Simulation summary

Formula & Space group & Theory & ΔE$_{f}$ [eV atom⁻¹] \\
\hline
Ag$_{2}$MnF$_{6}$ & C2/m & DFT-PBEsol & -1.75 \\